Simulation summary

Compound  Symmetry  System  Functional  Remark  Result
Ag$_3$Ni$_2$Y$_3$  No. 189  +1% isotropic strain within the (0001) plane  DFT (LDA)  doubtful: the average over energy may be far from the value at the Fermi level itself, and can even change the other way  density of states within about 0.2 eV of the Fermi level 0.730 states/eV per atom
CuPt-ordered InAs$_{0.5}$Sb$_{0.5}$  -  6 GPa  DFT-PBEsol  -  volume 28.5 Å³ per atom
AuGa$_3$Zr$_2$  No. 166  -  rSCAN  -  density of states within about 0.2 eV of the Fermi level 0.497 states/eV per atom
C2H6Hg2O6S2  C2/c  at 3 GPa  MACE-MPA-0+D3(BJ) (machine-learned potential)  -  lowest optical phonon at the zone centre (negative if imaginary) 29.35 cm⁻¹
Fe$_7$Pt$_9$  No. 139  -  EAM (force field)  not the ground state; doubtful: it relaxed to a cell whose proportions differ from the given one's by over 8%  bulk modulus 228 GPa
MgZr2ScRu2  I4mm  -  DFT-r2SCAN  -  volume 18.8 Å³ per atom
MgCdCo2O4  Cmmm  -  DFT-r2SCAN  -  volume 10.4 Å³ per atom
GdY3Ga4O12  Pm  -  DFT-PBEsol  -  formation energy -2.80 eV per atom